First-principles data

GGA-PBEsol gives the band of the C-H stretch of CH bonded to two C and Pt (4 modes per cell) at the reacting site after the step Pt(MeCp)Me3 → C9H15Pt* + H* (Pt(MeCp)Me3 dissociates at a C-H bond of the ring's methyl) on Ru(0001) with 0.25 ML of O in hcp hollows, (2×2) (1.0 nm² cell) (remark: such values missed their lab check in r2SCAN+rVV10; the product may have lower forms) a harmonic wavenumber (intensity-weighted mean) of 3148 cm-1.

PBEsol at r2SCAN's lattice gives the C_O–C_O center in ferroelectric orthorhombic HfO2 (charge +4, at a 4-fold site of O, C1 symmetry, local vibrational mode: the highest of 4, shared by the defect's C and C) (remark: its lab check passed, but had no case like this) a harmonic wavenumber of 1478 cm-1.

r2SCAN meta-GGA gives Mg on Si's site next to P on C's site in 4H-SiC (P63mc) (4H polytype, charge -1, C3v symmetry, local vibrational mode: the highest of 5, mostly of atoms other than the defect's Mg, 2-fold degenerate) (remark: may lie within the host's longitudinal optical band) a harmonic wavenumber of 975 cm-1.

r2SCAN meta-GGA gives Hf on Y's site next to interstitial H in cubic Y2O3 (Ia-3) (charge 0, C1 symmetry, local vibrational mode: the 3rd highest of 3) a harmonic wavenumber of 942 cm-1 and a harmonic wavenumber (D in place of the defect's H) of 696 cm-1.

GGA-PBEsol gives the band of the antisymmetric Si-N stretch of NH bonded to two Si (3 modes per cell) at the reacting site before the step N-H* + HfI4 → N-HfI3* + HI on β-Si3N4(0001) with 6.0 NH2/nm² and 6.0 NH/nm² (1.5 nm² cell) (remark: such values missed their lab check in r2SCAN+rVV10; less sure, as it couples to atoms that were held) a harmonic wavenumber (intensity-weighted mean) of 934 cm-1.

GGA-PBEsol predicts that the band of the Si-Cl stretch of Cl bonded to Si (mixed with the motion of the slab's own bonds; one mode per cell) at the reacting site after the step BCl3(g) → BCl2* + Cl* (at two bonded surface atoms (bare Si and bare Si)) on otherwise H-terminated Si(110) (1.3 nm² cell) (remark: the product may have lower forms) has a harmonic wavenumber of 501 cm-1.

rev-vdW-DF2 predicts that the band of the bend of OH bonded to Ru and Si (one mode per cell) at the reacting site after the step O-Ru(C5H5)(CO)2* + H2O → O-Ru(OH)(CO)2* + CpH (earlier: RuCpEt(CO)2 binds at O-H and loses Et as C2H6) on α-cristobalite SiO2(101) surface with 4.9 single silanol groups per nm² (1.6 nm² cell) (remark: such values missed their lab check in r2SCAN+rVV10; the product may have lower forms) has a harmonic wavenumber of 1046 cm-1.

r2SCAN+rVV10 gives the band of the skeletal bend at N bonded to two C and two W (mixed with the skeletal bend at W bonded to N and 10 W; the 3rd highest in wavenumber of 3 such; one mode per cell) at the reacting site after the step SiMe3(NMe2) → SiMe3* + NMe2* on clean (110) surface of tungsten (1.1 nm² cell) (remark: such values missed their lab check in r2SCAN+rVV10; the product may have lower forms) a harmonic wavenumber of 316 cm-1 and a harmonic wavenumber with D in place of H of 286 cm-1.

rev-vdW-DF2 predicts that the band of the Hf-O stretch of O bonded to Hf and three La (mixed with the skeletal bend at La bonded to eight O; one mode per cell) at the reacting site after the step O-HfCl3* + H2O → O-HfCl2(OH)* + HCl (earlier: HfCl4 binds at O-H and loses Cl as HCl) on hexagonal La2O3(0001) hydroxylated to 10.0 OH groups per nm² (1.2 nm² cell) (remark: such values missed their lab check in r2SCAN+rVV10; one of several forms of this termination; the product may have lower forms) has a harmonic wavenumber of 644 cm-1.

HSE06 at r2SCAN's lattice gives the Ga_Zr–Si_Zr center in monoclinic ZrO2 (P21/c) (charge -1, C1 symmetry, local vibrational mode: the 3rd highest of 3) (remark: its lab check passed, but had no case like this; may lie within the host's longitudinal optical band) a harmonic wavenumber of 862 cm-1.

r2SCAN meta-GGA predicts that C on S's site next to Re on Mo's site in 2H-MoS2 (P63/mmc) (2H polytype, at the measured lattice, charge +1, Cs symmetry, local vibrational mode: the 3rd highest of 3) has a harmonic wavenumber of 605 cm-1 and a harmonic wavenumber (¹³C in place of ¹²C at the defect's C) of 585 cm-1.

r2SCAN+rVV10 predicts that a loss peak (mostly the Si-H stretch of SiH bonded to three Mo) in the infrared difference spectrum (after less before, reacting groups only, field normal to the surface, 20 cm-1 line width) of the step SiH3* → SiH2* + H* (earlier: SiH4 dissociates at its bond to H) on bare Mo(110) (1.1 nm² cell) (remark: such values missed their lab check in r2SCAN+rVV10; the product may have lower forms) has a harmonic wavenumber of 2200 cm-1.

r2SCAN meta-GGA gives the B_Al–Y_Al center in w-AlN (charge 0, Cs symmetry, local vibrational mode: the 2nd highest of 3) (remark: may lie within the host's longitudinal optical band) a harmonic wavenumber of 938 cm-1 and a harmonic wavenumber (¹⁰B in place of ¹¹B at the defect's B) of 962 cm-1.

HSE06 at r2SCAN's lattice gives the Ag_Zn–Li_i center in B4 ZnO (charge +1, Cs symmetry, local vibrational mode: the 2nd highest of 5) (remark: its lab check passed, but had no case like this; may lie within the host's longitudinal optical band) a harmonic wavenumber of 607 cm-1.

PBEsol at r2SCAN's lattice predicts that the B_Ga–V_N center in wurtzite GaN (charge +1, C3v symmetry, local vibrational mode: the 3rd highest of 5, mostly of atoms other than the defect's B, 2-fold degenerate, in a phonon gap) (remark: its lab check passed, but had no case like this) has a harmonic wavenumber of 468 cm-1.

RPBE at r2SCAN's lattice gives the Al_Si–P_Si center in ZrSiO4 (I41/amd) (charge 0, Cs symmetry, local vibrational mode: the only one) (remark: its lab check passed, but had no case like this; may lie within the host's longitudinal optical band) a harmonic wavenumber of 1114 cm-1.

r2SCAN meta-GGA gives the P_Ge–P_Ge center in diamond-cubic Ge (Fd-3m) (at the measured lattice, charge 0, D3d symmetry, local vibrational mode: the 2nd highest of 2, shared by the defect's P and P, 2-fold degenerate) (remark: a nearby empty level may soften the modes too much; the cell may be too small; may depend on the cell's size and k-points) a harmonic wavenumber of 352 cm-1.

r2SCAN meta-GGA gives the Mg_In–P_In center in zinc-blende InP (F-43m) (charge 0, C1 symmetry, local vibrational mode: the 3rd highest of 12 found about its light atoms) (remark: further local modes may be missing; less sure, as it changed much with one k-point; may lie within the host's longitudinal optical band) a harmonic wavenumber of 360 cm-1 and a harmonic wavenumber (²⁶Mg in place of ²⁴Mg at the defect's Mg) of 359 cm-1.

PBEsol at r2SCAN's lattice gives Ge on C's site next to interstitial C in C (Fd-3m) (charge +1, C1 but nearly Cs symmetry, local vibrational mode: the 3rd highest of 3 found about its light atoms, mostly of atoms other than the defect's C) a harmonic wavenumber of 1471 cm-1.

r2SCAN+rVV10 gives the band of the bend of CH bonded to two C and Ru (mixed with the C-C stretch of CH bonded to two C and Ru; the 5th highest in wavenumber of 7 such; 7 modes per cell) at the reacting site after the step RuCp2 → C10H9Ru* + H* (RuCp2 dissociates at a C-H bond of a ring) on (2×2)-O/Ir(111), 0.25 ML in fcc hollow sites (1.0 nm² cell) (remark: such values missed their lab check in r2SCAN+rVV10; the product may have lower forms) a harmonic wavenumber (intensity-weighted mean) of 1042 cm-1 and a harmonic wavenumber with D in place of H of 772 cm-1.

GGA-PBEsol predicts that the band of the Mo-Cl stretch of Cl bonded to Mo (mixed with the antisymmetric Ti-N stretch of N bonded to Mo and three Ti; one mode per cell) at the reacting site after the step N-H* + MoO2Cl2 → N-MoO2Cl* + HCl on TiN(111) with a full layer of NH in place of the next N layer (0.9 nm² cell) (remark: such values missed their lab check in r2SCAN+rVV10; an idealized termination; the product may have lower forms) has a harmonic wavenumber of 377 cm-1.

rev-vdW-DF2 predicts that the band of the antisymmetric deformation of CH3 bonded to C (mixed with the scissor of CH2 bonded to C and N; 4 modes per cell) at the reacting site before the step O-H* + O-SiH2(NEt2)* → (O)2SiH2* + HNEt2 (earlier: SiH2(NEt2)2 binds at O-H and loses NEt2 as HNEt2) on amorphous InGaZnO4 surface with 6.9 OH groups per nm² (1.2 nm² cell) (remark: such values missed their lab check in r2SCAN+rVV10; one small patch, and a learned potential made the glass) has a harmonic wavenumber (intensity-weighted mean) of 1433 cm-1.

GGA-PBEsol gives the band of the O-H stretch of weakly hydrogen-bonded OH bonded to two Al (the higher in wavenumber of 2 such; one mode per cell) at the reacting site before the step O-SiMe3* + TiCl4 → O-TiCl3* + SiMe3Cl (earlier: SiMe3(NMe2) binds at O-H and loses NMe2 as HNMe2) on hydroxyl-covered (0001) face of alpha-Al2O3 with 15.3 bridged OH groups/nm² (1.4 nm² cell) (remark: such values missed their lab check in r2SCAN+rVV10) a harmonic wavenumber of 3744 cm-1.

RPBE predicts that N on Se's site next to Nb on W's site in 2H-WSe2 (P63/mmc) (2H polytype, at the measured lattice, charge -1, Cs symmetry, local vibrational mode: the 3rd highest of 3) has a harmonic wavenumber of 543 cm-1.

PBEsol at r2SCAN's lattice predicts that the La_Hf–H_i center in zircon-type HfSiO4 (charge 0, C1 symmetry, local vibrational mode: the highest of 4, mainly a stretch of O-H) (remark: rough, as the stretch pulls hard on its neighbours) has a harmonic wavenumber (96-site cell, one k-point) of 2751 cm-1.

r2SCAN+rVV10 gives the band of the Hf-Cl stretch of Cl bonded to Hf (mixed with the In-O stretch of O bonded to Hf and two In; the higher in wavenumber of 2 such; one mode per cell) at the reacting site after the step HfCl4 → HfCl3* + Cl* on clean bixbyite-type In2O3(111) surface (1.8 nm² cell) (remark: such values missed their lab check in r2SCAN+rVV10; the product may have lower forms) a harmonic wavenumber of 386 cm-1.